Computed values

1. KLuTe2 [R-3m]: HSE06 computed minimum vertical band gap 3.167 eV
2. Mg2ZnCd2O5 [Imm2]: GGA-PBEsol volume 13.4 Å³ per atom
3. AgAl [P213]: GGA-PBEsol N(E) within ~0.2 eV of E_F 0.214 states/eV per atom
4. NaCl-type ZnS: GGA-PBEsol lattice constant a 5.018 angstrom, density ρ 5.122 g/cm^3, mean distance to the closest neighbouring atom 2.509 angstrom [expt.: ZnS (phase not stated): density = 4.04 g/cm³]